DFT results

Mo₁₃S₂₅ [Pmma] by a learned potential, on slabs that it relaxed and DFT didn't => mean surface energy of the equilibrium shape, from slabs that a learned potential relaxed and DFT didn't 1.09 J/m², share of the equilibrium shape on its main form of face, from slabs that a learned potential relaxed and DFT didn't 50 %, flatness of the equilibrium shape, from slabs that a learned potential relaxed and DFT didn't 1.41, elongation of the equilibrium shape, from slabs that a learned potential relaxed and DFT didn't 1.44, sphericity of the equilibrium shape, from slabs that a learned potential relaxed and DFT didn't 0.87
Zn₃Tl₂F₈ [C2/m] by DFT (r2SCAN) => bulk modulus 40 GPa
Pd₆LaLiB [F4̄3m] by DFT (r2SCAN) => formation energy -0.62 eV/atom
ordered Hf₀.₅Zr₀.₅N [I4₁/amd] by DFT (r2SCAN) => volume 11.8 Å³/atom
ordered Sr₀.₂₅Ca₀.₇₅Se [Cmmm] by hybrid DFT (HSE06) => calculated band gap 2.97 eV
Nb₃YO₆ [P6̄2m] by DFT (r2SCAN) => formation energy -2.99 eV/atom
ZrMgN₂ [R3̄m] by DFT (r2SCAN) => energy above competing phases 11 meV/atom
NaKSbOF₅ [P42₁2], (110) surface plane by DFT (r2SCAN) => surface energy 0.25 J/m2
Au₂Ag₁₃CuPt₈ [Cm] by DFT (r2SCAN) => volume 16.3 Å³/atom
BiAl₇Ni₁₀ [I4/mmm] by DFT (r2SCAN) => formation energy -0.51 eV/atom
Ti3CuAu2 [P4/nmm] by DFT (r2SCAN) => shear modulus 68 GPa, Young's modulus 178 GPa
PbZnH6F12 [R-3] by r²SCAN+rVV10 => density 3.56 g/cm³, energy above competing phases 41 meV/atom, cohesive energy 3.34 eV/atom
PbO [P4/nmm], (001) surface plane by DFT (r2SCAN) => surface energy 0.07 J/m2
BaLa2ZnSe4S [I4/mcm] by r²SCAN+rVV10 => formation energy -2.06 eV/atom
ZrHfBa₂N₄ [P4/nmm], (001) surface plane by DFT (r2SCAN) => surface energy 0.59 J/m2
AlTa₂Ti₂C₃ [P6₃mc], (101̄1) surface plane by DFT (r2SCAN) => surface energy 2.38 J/m2
Ni₂GeAs [R3̄m] by r²SCAN+rVV10 => density 7.23 g/cm³, cohesive energy 4.32 eV/atom, states at Fermi level 0.39 per eV per atom
AgNb2O6 [I222] by DFT (r2SCAN) => magnetic moment 0.00 μB/atom
Ni₂FeTe [Amm2] by DFT (r2SCAN) (remark: the magnetic order is undecided) => magnetic moment 0.82 μB/atom
Ta₃Si [P4₂/n], dilute Mn solute by DFT (r2SCAN) => heat of solution of Mn on Si's site 0.79 eV, heat of solution of Mn on Si's site at saturation 1.06 eV, change of volume by one atom of Mn on Si's site -0.2 Å³, binding energy of Mn on Si's site with a vacancy 0.27 eV
Al₂Ir₄SrSi₂ [P4/mmm] by DFT-PBEsol => volume 15.6 Å³/atom
pyrochlore Hf₂La₂O₇ by DFT (r2SCAN) => electronic permittivity by r2SCAN 4.31
W₂ScCuO₈ [C2/c] by DFT (r2SCAN) => density 7.35 g/cm³, energy above competing phases 1 meV/atom, cohesive energy 6.31 eV/atom
Cu6SnWS8 [P-4m2], (110) surface by DFT (r2SCAN) => surface energy 0.36 J/m2